DFT results

Formula, System, Theory, Remark, Result
hydrogenated amorphous carbon (a-C:H) with 36% H (modelled as C96H54), "one HF molecule, at one cell's bottleneck, in a ring of 24 C atoms, centred 1.69 Å from the nearest atom of the undisturbed glass, closest contact H to C 1.76 Å", transition-state theory on r2SCAN+rVV10, not checked against measurements; the glass is a bond-switching model; may hold only below about 10^2 Pa; uncertain by an order of magnitude or more; a real film may be far more permeable, common logarithm of that cell's permeation coefficient in mol/(m s Pa) for a dilute gas at 25 °C -18.6
amorphous-phase SiO₂, one H2O molecule, transition-state theory on r2SCAN+rVV10, "this method missed its lab check on average over such films; a learned potential made the glass; uncertain by an order of magnitude or more; a real film may be far more permeable; in some cells what the saddle joins is unconfirmed, or the barrier is only a lower bound for its path, or the gas only turns or shifts at the saddle, or one of the path's saddles is unconfirmed, so the barrier may be too low, or the top is approximate, as no saddle converged, or a lower path may be missing", "log10 permeability in mol/(m s Pa) at 200 °C (dilute-gas limit, median of 5 cells) -17.4; log10 permeability in mol/(m s Pa) at 400 °C (dilute-gas limit, median of 5 cells) -16.7; log10 permeability in mol/(m s Pa) at 900 °C (dilute-gas limit, median of 5 cells) -15.8"
organosilicate glass (SiCOH) with two methyl groups to three Si (modelled as Si27C18O45H54), one HF molecule, transition-state theory on r2SCAN on r2SCAN+rVV10 geometries, "not checked against measurements; the glass is a bond-switching model; uncertain by an order of magnitude or more; a real film may be far more permeable; in some cells what the saddle joins is unconfirmed, or a lower path may be missing, or the top is approximate, as no saddle converged, or the gas only turns or shifts at the saddle, or one of the path's saddles is unconfirmed, so the barrier may be too low", "log10 permeability in mol/(m s Pa) at 200 °C (dilute-gas limit, median of 5 cells) -12.5; log10 permeability in mol/(m s Pa) at 400 °C (dilute-gas limit, median of 5 cells) -12.6"
phosphosilicate glass (PSG) with P:Si = 1:8 (Si₃₂P₄O₇₄ model), "one CH4 molecule, bottleneck of one cell, ring = 7 Si + 2 P + 9 O, d(bottleneck center–nearest atom) = 1.8 Å in the unperturbed host, guest–host d_min = 2.02 Å for H···O", transition-state theory on r2SCAN+rVV10, not checked against measurements; the glass is a bond-switching model; uncertain by an order of magnitude or more; a real film may be far more permeable, common logarithm of that cell's permeation coefficient in mol/(m s Pa) for a dilute gas at 25 °C -45.3; common logarithm of that cell's permeation coefficient in mol/(m s Pa) for a dilute gas at 200 °C -34.3; common logarithm of that cell's permeation coefficient in mol/(m s Pa) for a dilute gas at 400 °C -28.6; common logarithm of that cell's permeation coefficient in mol/(m s Pa) for a dilute gas at 900 °C -22.8
amorphous Si-O-C network in which 9% of the atoms are C and none are H (model stoichiometry Si₄₂C₁₀O₆₄), one CO2 molecule, transition-state theory on r2SCAN on r2SCAN+rVV10 geometries, "not checked against measurements; the glass is a bond-switching model; for the intact gas, which may also react with the glass; uncertain by an order of magnitude or more; a real film may be far more permeable; in some cells one of the path's saddles is unconfirmed, so the barrier may be too low", "log10 permeability in mol/(m s Pa) at 200 °C (dilute-gas limit, median of 5 cells) -23.2; log10 permeability in mol/(m s Pa) at 400 °C (dilute-gas limit, median of 5 cells) -20.8; log10 permeability in mol/(m s Pa) at 900 °C (dilute-gas limit, median of 5 cells) -18.3"
"BPSG (Si₂₈B₆P₄O₇₅ model, Si:B:P = 14:3:2)", one HF molecule, transition-state theory on rev-vdW-DF2 on r2SCAN+rVV10 geometries, "not checked against measurements; the glass is a bond-switching model; for the intact gas, which may also react with the glass; uncertain by an order of magnitude or more; a real film may be far more permeable", "log10 permeability in mol/(m s Pa) at 200 °C (dilute-gas limit, median of 5 cells) -15.3; log10 permeability in mol/(m s Pa) at 400 °C (dilute-gas limit, median of 5 cells) -15.2; log10 permeability in mol/(m s Pa) at 900 °C (dilute-gas limit, median of 5 cells) -15.0"
"a-SiN:H ([H] = 20 at.%, cell composition Si₄₄N₆₂H₂₆)", "one Xe atom, bottleneck of one cell, ring = 6 Si + 5 N + 1 H, d(bottleneck center–nearest atom) = 0.79 Å in the unperturbed host, guest–host d_min = 2.36 Å for Xe···H", transition-state theory on r2SCAN+rVV10, not checked against measurements; the glass is a bond-switching model; bonds of the glass change; uncertain by an order of magnitude or more; a real film may be far more permeable, common logarithm of that cell's permeation coefficient in mol/(m s Pa) for a dilute gas at 25 °C -130.3; common logarithm of that cell's permeation coefficient in mol/(m s Pa) for a dilute gas at 200 °C -87.5; common logarithm of that cell's permeation coefficient in mol/(m s Pa) for a dilute gas at 400 °C -65.8
hydrogenated amorphous silicon carbonitride (SiCN:H) with 39% H (modelled as Si36N22C28H54), "one NO molecule, at one cell's bottleneck, in a ring of 13 Si, 10 C and 3 N atoms, centred 1.89 Å from the nearest atom of the undisturbed glass, closest contact N to H 2.14 Å", transition-state theory on r2SCAN+rVV10, not checked against measurements; the glass is a bond-switching model; the search can miss sites where the gas takes an electron or reacts; uncertain by an order of magnitude or more; a real film may be far more permeable, common logarithm of that cell's permeation coefficient in mol/(m s Pa) for a dilute gas at 25 °C -20.4; common logarithm of that cell's permeation coefficient in mol/(m s Pa) for a dilute gas at 200 °C -18.5; common logarithm of that cell's permeation coefficient in mol/(m s Pa) for a dilute gas at 400 °C -17.4
amorphous-phase TiO₂, "one H2O molecule, at the limiting aperture of a single model cell, centered 1.59 Å from the closest atom of the undeformed glass, with a nearest contact of 1.38 Å from diffusant H to network O", transition-state theory on r2SCAN+rVV10, "not checked against measurements; a learned potential made the glass; bonds of the glass change; for the intact gas, which may also react with the glass; the gas reacts beyond the saddle; a lower path may be missing; uncertain by an order of magnitude or more; a real film may be far more permeable", common logarithm of that cell's permeation coefficient in mol/(m s Pa) for a dilute gas at 200 °C -39.4; common logarithm of that cell's permeation coefficient in mol/(m s Pa) for a dilute gas at 400 °C -32.6
amorphous Si₃₆F₈O₆₈ representing fluorosilicate glass (SiOF) with 7 at.% F, "one NO molecule, at the limiting aperture of a single model cell, centered 2.49 Å from the closest atom of the undeformed glass, with a nearest contact of 2.58 Å from diffusant N to network F", transition-state theory on r2SCAN+rVV10, not checked against measurements; the glass is a bond-switching model; the search can miss sites where the gas takes an electron or reacts; uncertain by an order of magnitude or more; a real film may be far more permeable, common logarithm of that cell's permeation coefficient in mol/(m s Pa) for a dilute gas at 25 °C -15.4; common logarithm of that cell's permeation coefficient in mol/(m s Pa) for a dilute gas at 200 °C -15.2; common logarithm of that cell's permeation coefficient in mol/(m s Pa) for a dilute gas at 400 °C -15.0; common logarithm of that cell's permeation coefficient in mol/(m s Pa) for a dilute gas at 900 °C -14.7
amorphous ZrO2, one He atom, transition-state theory on rev-vdW-DF2 on r2SCAN+rVV10 geometries, not checked against measurements; a learned potential made the glass; uncertain by an order of magnitude or more; a real film may be far more permeable, "log10 permeability in mol/(m s Pa) at 25 °C (dilute-gas limit, median of 5 cells) -45.7; log10 permeability in mol/(m s Pa) at 200 °C (dilute-gas limit, median of 5 cells) -33.7; log10 permeability in mol/(m s Pa) at 400 °C (dilute-gas limit, median of 5 cells) -27.7"
amorphous Si₂₈B₂₄N₅₄C₈H₁₀ cell representing SiBCN with 8 at.% H, one NH3 molecule, transition-state theory on PBE0-D3(BJ) on r2SCAN+rVV10 geometries, "not checked against measurements; the glass is a bond-switching model; for the intact gas, which may also react with the glass; uncertain by an order of magnitude or more; a real film may be far more permeable; in some cells the gas only turns or shifts at the saddle, or the barrier is only a lower bound for its path, or a lower path may be missing, or counted from a lower form of the glass", "log10 permeability in mol/(m s Pa) at 200 °C (dilute-gas limit, median of 5 cells) -22.0; log10 permeability in mol/(m s Pa) at 400 °C (dilute-gas limit, median of 5 cells) -20.1"
amorphous Si₃₆O₇₅H₆ cell representing SiO₂ with one OH per six silicon atoms, one HCl molecule, transition-state theory on r2SCAN+rVV10, "not checked against measurements; the glass is a bond-switching model; uncertain by an order of magnitude or more; a real film may be far more permeable; in some cells the top is approximate, as no saddle converged, or a lower path may be missing", "log10 permeability in mol/(m s Pa) at 200 °C (dilute-gas limit, median of 5 cells) -23.3; log10 permeability in mol/(m s Pa) at 400 °C (dilute-gas limit, median of 5 cells) -20.8"
organosilicate glass (SiCOH) with 25% of its bridges as Si-CH₂-Si (Si₃₂C₁₆O₄₈H₃₂ model), "one Kr atom, one cell's bottleneck, ring composition 10 Si, 3 C, 7 O, center 1.6 Å from the nearest unperturbed host atom, shortest guest–host distance 2.42 Å (Kr–H)", transition-state theory on r2SCAN+rVV10, not checked against measurements; the glass is a bond-switching model; uncertain by an order of magnitude or more; a real film may be far more permeable, common logarithm of that cell's permeation coefficient in mol/(m s Pa) for a dilute gas at 200 °C -30.2; common logarithm of that cell's permeation coefficient in mol/(m s Pa) for a dilute gas at 400 °C -25.5
amorphous-phase Si₄O₅N₂, "one NO molecule, bottleneck of one simulation cell, ring of 7 Si + 2 N + 5 O, centred 1.81 Å from the closest atom of the pristine glass, closest contact N···O 2.17 Å", transition-state theory on r2SCAN+rVV10, not checked against measurements; a learned potential made the glass; the search can miss sites where the gas takes an electron or reacts; uncertain by an order of magnitude or more; a real film may be far more permeable, common logarithm of that cell's permeation coefficient in mol/(m s Pa) for a dilute gas at 25 °C -51.6; common logarithm of that cell's permeation coefficient in mol/(m s Pa) for a dilute gas at 200 °C -38.5; common logarithm of that cell's permeation coefficient in mol/(m s Pa) for a dilute gas at 400 °C -31.8; common logarithm of that cell's permeation coefficient in mol/(m s Pa) for a dilute gas at 900 °C -24.9
amorphous Ta2O5, one Ar atom, transition-state theory on PBE0-D3(BJ) on r2SCAN+rVV10 geometries, "not checked against measurements; a learned potential made the glass; uncertain by an order of magnitude or more; a real film may be far more permeable; in some cells one of the path's saddles is unconfirmed, so the barrier may be too low", "log10 permeability in mol/(m s Pa) at 25 °C (dilute-gas limit, median of 5 cells) -71.1; log10 permeability in mol/(m s Pa) at 200 °C (dilute-gas limit, median of 5 cells) -50.1; log10 permeability in mol/(m s Pa) at 400 °C (dilute-gas limit, median of 5 cells) -39.5"
amorphous Al3O3N, one He atom, transition-state theory on PBE0-D3(BJ) on r2SCAN+rVV10 geometries, not checked against measurements; a learned potential made the glass; uncertain by an order of magnitude or more; a real film may be far more permeable, "log10 permeability in mol/(m s Pa) at 25 °C (dilute-gas limit, median of 5 cells) -45.5; log10 permeability in mol/(m s Pa) at 200 °C (dilute-gas limit, median of 5 cells) -33.7; log10 permeability in mol/(m s Pa) at 400 °C (dilute-gas limit, median of 5 cells) -27.7"
amorphous-phase Nb₂O₅, one Ar atom, transition-state theory on rev-vdW-DF2 on r2SCAN+rVV10 geometries, "not checked against measurements; a learned potential made the glass; uncertain by an order of magnitude or more; a real film may be far more permeable; in some cells the top is approximate, as no saddle converged", "log10 permeability in mol/(m s Pa) at 25 °C (dilute-gas limit, median of 5 cells) -53.6; log10 permeability in mol/(m s Pa) at 200 °C (dilute-gas limit, median of 5 cells) -39.0; log10 permeability in mol/(m s Pa) at 400 °C (dilute-gas limit, median of 5 cells) -31.7"
amorphous Si₄₀O₄₀N₁₈C₁₀H₁₄ cell representing SiOCN with 11 at.% H, "one CO molecule, bottleneck of one cell, ring = 7 Si + 2 N + 5 O, d(bottleneck center–nearest atom) = 1.76 Å in the unperturbed host, guest–host d_min = 2.35 Å for C···O", transition-state theory on r2SCAN+rVV10, "not checked against measurements; the glass is a bond-switching model; for the intact gas, which may also react with the glass; uncertain by an order of magnitude or more; a real film may be far more permeable", common logarithm of that cell's permeation coefficient in mol/(m s Pa) for a dilute gas at 25 °C -48.7; common logarithm of that cell's permeation coefficient in mol/(m s Pa) for a dilute gas at 200 °C -36.6; common logarithm of that cell's permeation coefficient in mol/(m s Pa) for a dilute gas at 400 °C -30.4
organosilicate glass (SiCOH) with one methyl group to each Si (modelled as Si22C22O33H66), "one Xe atom, at one cell's bottleneck, centred 1.92 Å from the nearest atom of the undisturbed glass, closest contact Xe to H 2.77 Å", transition-state theory on r2SCAN+rVV10, not checked against measurements; the glass is a bond-switching model; uncertain by an order of magnitude or more; a real film may be far more permeable, common logarithm of that cell's permeation coefficient in mol/(m s Pa) for a dilute gas at 25 °C -30.7; common logarithm of that cell's permeation coefficient in mol/(m s Pa) for a dilute gas at 200 °C -24.6; common logarithm of that cell's permeation coefficient in mol/(m s Pa) for a dilute gas at 400 °C -21.4
hydrogenated amorphous silicon carbon nitride (SiCN:H) with 21 at.% H (model composition Si₄₆N₃₂C₂₆H₂₈), "one triplet O2 molecule, one cell's bottleneck, ring composition 9 Si, 4 C, 5 N, center 1.37 Å from the nearest unperturbed host atom, shortest guest–host distance 1.74 Å (O–H)", transition-state theory on r2SCAN+rVV10, "not checked against measurements; the glass is a bond-switching model; the search can miss sites where the gas takes an electron or reacts; for the intact gas, which may also react with the glass; another electronic state may be lower; uncertain by an order of magnitude or more; a real film may be far more permeable", common logarithm of that cell's permeation coefficient in mol/(m s Pa) for a dilute gas at 25 °C -47.0; common logarithm of that cell's permeation coefficient in mol/(m s Pa) for a dilute gas at 200 °C -35.4; common logarithm of that cell's permeation coefficient in mol/(m s Pa) for a dilute gas at 400 °C -29.5